compound; space group; case; method; remark; wave number within the harmonic approximation [cm⁻¹]
bixbyite In2O3; Ia-3, no. 206; complex formed by a Ga substitutional on In and a Si substitutional on In, charge +1, C1 symmetry, local vibrational mode: the 3rd highest of 4 found about its light atoms; HSE06 at r2SCAN's lattice; its lab check passed, but had no case like this; 751